DFT results

Task: estimate the r2SCAN+rVV10 result for HfCp(NMe2)3 adsorbed on Si(100)-(2×1), with one H on each dimer atom (coverage 0.85 per nm², intact).
Answer: sum of the net atomic Bader charges over the adsorbate 0.01 e and adsorbate-induced shift of the vacuum level -0.26 eV

Q: What does HSE06 hybrid DFT give for the Zn$_{\mathrm{Si}}$ defect in 4H-silicon carbide (4H polytype, charge 0, spin 1, on the hexagonal site of Si, about Cs symmetry, nucleus: Si with 4 C at 1.87 to 1.90 Å, 3.71 Å from the atom with the most spin, mean of 2 alike) (remark: rough, as it's sensitive to the k-mesh; the isotropic part lacks core polarization)?
A: The isotropic hyperfine constant a(²⁹Si) is 12.4 MHz and the anisotropic part b of the silicon-29 hyperfine interaction (where A∥ = a + 2b) is -1.15 MHz.